DFT results

1. WSe2 (Pmn2_1), at 8 GPa: OFR2 (remark: doubtful: it includes the strain energy of another functional's geometry) H − H(P-6m2) 18.15 meV atom⁻¹